formula, space group, system, theory, remark, result
reaction of the SiCN model cluster Si(CH3)2(NH2)-NHSiH3 with two molecules of HF in water that breaks the Si–N bond, -, "associative reaction path, 1 M etchant as a preformed complex, 3 added explicit waters", ωB97M-V/SMD//B3LYP-D4, this method missed its lab check; the change with temperature is unreliable; ωB97M-V's Si-N barriers are far below those from measured etch rates, "Gibbs energy barrier at 80 °C (largest rise from the reactants or any minimum reached first) 34.4 kJ/mol; log10 of the Eyring rate per bond in s⁻¹ (80 °C, 1 mol/L of preassociated etchant) 7.8"
amorphous oxide of In and Zn in the atomic ratio 1:1, -, "Zn atom (bonded to 4 O; 2.75 Å from the defect) at an O vacancy holding two H (charge +2; as one H on metal and a hydroxyl; the missing O was bonded to 3 In; nearest metals In at 1.9 Å, In at 2.3 Å, In at 2.7 Å, Zn at 3.3 Å and Zn at 3.4 Å)", DFT (r2SCAN), "not checked against measurements; a learned potential made the glass; includes a lasting rearrangement of the glass; without the cell's charged background, about 0.2 eV higher per unit of positive charge; with the core hole its sign may differ", initial-state Zn 1s binding-energy shift (relative to its element's mean in the defect-free film) 0.19 eV; initial-state Zn 1s binding-energy shift (relative to the same atom without the defect) -0.06 eV
zincblende indium phosphide, -, "P-on-In antisite next to C at the P position (P_In–C_P), ground-state structure at each charge state q", DFT (r2SCAN), -, transition level above valence band (+1/0) 0.96 eV; pressure coefficient of the transition level's height above the valence band (+1/0) 35 meV/GPa; pressure coefficient of the transition level's depth below the conduction band (+1/0) 51 meV/GPa
clean Ru(0001), -, "band of the Ta-N stretch of N bonded to two C and Ta (2 modes per cell) at the reacting site after the step Ta(NMe2)5 → Ta(NMe2)4* + NMe2*, cell area 1.0 nm²", rev-vdW-DF2, such values missed their lab check in r2SCAN+rVV10; the product may have lower forms, harmonic wavenumber (intensity-weighted mean) 308 cm-1
diamond (carbon), -, "substitutional O atom next to a substitutional Ge atom (O_C–Ge_C), charge -1, spin 1/2, about C1 symmetry, nucleus: O with 1 C at 1.31 Å and 1 Ge at 1.71 Å, part of the defect, 1.88 Å from the atom with the most spin", r²SCAN on HSE06 geometries, "the sign means little, as η is near 1", quadrupole coupling eQVzz/h of ¹⁷O -9.09 MHz
Al/Ru-terminated RuAl(110) with adsorbed CHCCCH, -, -, r²SCAN+rVV10//rev-vdW-DF2, the same calculation in rev-vdW-DF2 missed its lab check; the slab's lower magnetic state isn't used, adsorption energy (negative if bound) -4.59 eV; formation energy (against CH4(g) and H2(g)) 5.14 eV
amorphous Ga-Zn oxide (Ga:Zn = 1:1), -, "O atom (neighbours Ga at 1.81 Å (which has 4 O), Ga at 1.84 Å (4 O), Zn at 2.11 Å (4 O); 3.52 Å from the defect) at an O vacancy (charge +2; the missing O was bonded to 2 Ga and 1 Zn; nearest metals Zn at 2.5 Å, Ga at 2.9 Å, Ga at 2.9 Å, Zn at 2.9 Å and Ga at 3.1 Å)", HSE06 ΔSCF on r²SCAN geometries, "not checked against measurements; a learned potential made the glass; includes a lasting rearrangement of the glass; without the cell's charged background, about 0.2 eV higher per unit of positive charge", core-level O 1s binding-energy shift (relative to its element's mean in the defect-free film) -0.43 eV
TiSi2O6 glass, -, one Kr atom, r²SCAN on r²SCAN+rVV10 geometries, not checked against measurements; a learned potential made the glass; in some cells counted from a lower form of the glass, "barrier to diffusion (highest point of the easiest path through the glass, relative to the lowest site, median over 5 cells) 2.12 eV"
interstitial O in amorphous InGaZnO4 of low density (5.53 g/cm³), -, "at a site where it rests at charge 0 as a peroxide ion, with O bonded to Zn at 1.89 Å, In at 2.10 Å, and O bonded to Ga at 1.88 Å, Zn at 2.13 Å", hybrid DFT (HSE06), "a learned potential made the glass; not checked against measurements, and a related check on crystals missed; the RPA puts such levels lower in energy; one site in one model", transition level below conduction band (0/-2) 1.08 eV
monoclinic HfO2, P21/c, "C on O's site next to Ca on Hf's site, charge 0, spin 1, on the O site with 3 Hf at a mean 2.08 Å, about C1 symmetry, nucleus: Hf with 6 O at 2.02 to 2.28 Å and 1 C at 2.51 Å, 2.51 Å from the atom with the most spin", DD-PBE0 on HSE06 geometries, the isotropic part lacks core polarization, isotropic ¹⁷⁷Hf hyperfine coupling a 45.5 MHz; axial ¹⁷⁷Hf hyperfine coupling b (A∥ = a + 2b) 4.61 MHz
the reaction CH2CCH* → CHCCH* + H* on Mo/Si-terminated tetragonal MoSi2(110), -, -, RPBE//rev-vdW-DF2, -, activation barrier from the adsorbed reactant 0.87 eV
bare W(110), -, "band of the antisymmetric C-H stretch of CH3 bonded to N (mixed with the C-H stretch of CH3 bonded to Si and W; 2 modes per cell) at the reacting site after the step SiMe3(NMe2) → SiMe3* + NMe2*, 1.1 nm² cell", r²SCAN+rVV10, such values missed their lab check in r2SCAN+rVV10; the product may have lower forms, harmonic wavenumber of the band's lowest mode 3020 cm-1; harmonic wavenumber of the band's highest mode 3025 cm-1
baddeleyite (zirconium dioxide), -, "Ba at the Zr position (Ba_Zr), N↑ − N↓ equivalent to 1 μB at q = -1 and 0 μB at q = -2", hybrid DFT (HSE06), "one charge is never the lowest (negative U); the host also self-traps holes; such barriers missed their lab check, and real ones can be far lower", Marcus capture barrier (hole capture at charge -2) 0.00 eV
"the aqueous cleavage of the Si-Si bond of SiF-Si at a corner of a ten-atom cage cut from silicon and capped with H, as on a (111) face (a cluster model of silicon) by OH⁻ with N(CH3)4⁺", -, "3 further explicit waters, etchant at 1 mol/L, its parts already together, associative path", r²SCAN-D4/SMD//B3LYP-D4, this method missed its lab check; the change with temperature is unreliable, "log10 of the Eyring rate per bond in s⁻¹ (80 °C, 1 mol/L of preassociated etchant) 5.0"
cleavage of the In–N bond by H3PO4 in water for the In(OH)2(H2O)-NH2 cluster model of InN, -, "3 added explicit waters, c(etchant) = 1 mol/L, via initial addition of the new group to the metal", ωB97M-V/SMD//B3LYP-D4, "this method missed its lab check; the metal has fewer neighbors than in many solids, so may react far more easily than its film; the metal may hold too few waters; ωB97M-V's barriers on metals are below measured ones", "Gibbs energy barrier at 25 °C (largest rise from the reactants or any minimum reached first) 54.9 kJ/mol; log10 of the Eyring rate per bond in s⁻¹ (25 °C, 1 mol/L of etchant) 3.2"
zinc-blende BN, -, "Zn on B's site, charge +1, spin 1, about C3v symmetry", hybrid DFT (HSE06), such values missed their lab check; not corrected for spin contamination, zero-field splitting D (spin-spin part only) 2506 MHz; size of the zero-field splitting E (spin-spin part only) 0.00 MHz
gaseous B(allyl)Me2, -, name: (allyl)dimethylborane, G0W0@ωB97X-D3(BJ)//ωB97X-D3(BJ), not checked against measurements, "binding energy of occupied level 13 (counted from the highest, with levels of like energy grouped) 22.0 eV; binding energy of occupied level 14 (counted from the highest, with levels of like energy grouped) 23.1 eV; binding energy of occupied level 15 (counted from the highest, with levels of like energy grouped) 24.8 eV"
"Cu_4 on H-terminated Si(100)-(2×1), one H per dimer atom", -, adsorbed without reacting with the surface, rev-vdW-DF2, the same calculation in r2SCAN+rVV10 missed its lab check; an atom lies within the surface; rests on an intact structure that is metastable against reacting with the surface; the flat form isn't level, energy of the heaped or upright form less the flat-lying form 0.12 eV
gaseous YMe, -, name: methylyttrium, binary-encounter-Bethe (BEB) theory on G0W0 levels//ωB97X-D3(BJ), not checked against measurements, peak total electron-impact ionization cross section 10.6 Å²; electron energy at the peak of the ionization cross section 49 eV
amorphous oxide of In and Ga in the atomic ratio 1:5, -, "O atom (bonded to 1 In and 2 Ga; 2.98 Å from the defect) at an O vacancy holding one H (charge +1; as H on metal; the missing O was bonded to 4 Ga; nearest metals Ga at 1.9 Å, Ga at 2.1 Å, Ga at 2.5 Å, Ga at 2.7 Å and Ga at 3.0 Å)", DFT (r2SCAN), such values missed their lab check; a learned potential made the glass; the structure isn't a minimum in HSE06; includes a lasting rearrangement of the glass, quadrupole coupling C_Q of ¹⁷O 6.74 MHz; field-gradient asymmetry η 0.44
thermal ALD of Mo on Mo(321) using bis(ethylbenzene)molybdenum followed by O3, -, "doses: 10 Pa for 2 s then 100 Pa for 10 s, with 5 s purges, PhEt: ethylbenzene", a mean-field microkinetic model on rev-vdW-DF2 (worse than guessing on published processes), "this model missed its lab check; the growth of metal is probably false, as such processes give oxides; every site acts as a step edge in the model; the precursor already loosens a ligand as it lands; the model has no sink for the precursor's carbon, so any that stays limits growth; saturation is unsure, as dense layers rebuild the surface; no growth of Mo, with solid MoO2 favoured; that may be false, as this functional puts deposition too far uphill; the lack of growth may be false, as a ligand can't leave in the model", net Mo growth per cycle (100 °C) 0.00 atoms/nm²; net Mo growth per cycle (200 °C) 0.00 atoms/nm²; net Mo growth per cycle (300 °C) 0.00 atoms/nm²
aqueous equilibrium [Cu(CN)2(H2O)]⁻ + CN⁻ ⇌ [Cu(CN)3]²⁻ + H2O, -, "ligand, in any protonation state: cyanide", r²SCAN-D4/SMD//B3LYP-D4 with no outer waters, the same calculation in ωB97M-V/SMD missed its lab check; the method's mean absolute error on like measurements is 10.1 log units, log10 of the binding constant at 25 °C 9.4
WO3 glass, -, "reaction W-O + HBr → W-Br + H-O of one molecule with one W-O bond, typical W–O site, d = 1.69 Å, attacked W coordinated by 5 O, leaving O coordinated by 1 W", r²SCAN on r²SCAN+rVV10 geometries, "not checked against measurements; a learned potential made the glass; its cells are open ones, with large voids; the search is unsure in glasses with a metal", energy of the molecule beside the bond before it reacts (relative to the free gas and the empty glass) -0.21 eV
alpha-quartz silica, -, "O self-interstitial next to P at the Si position (O_i–P_Si), net magnetization 0 μB (q = +1), 1 μB (q = 0), metastable geometry for q = 0", DD-r²SCAN, a lower electronic state was found; one vibration describes it poorly; such values missed their lab check, "Huang Rhys factor (charge +1, from the geometry of charge 0) 86; effective phonon energy (charge +1, along the +1/0 configuration coordinate) 51 meV; Huang Rhys factor (charge 0, from the geometry of charge +1) 130; effective phonon energy (charge 0, along the +1/0 configuration coordinate) 43 meV"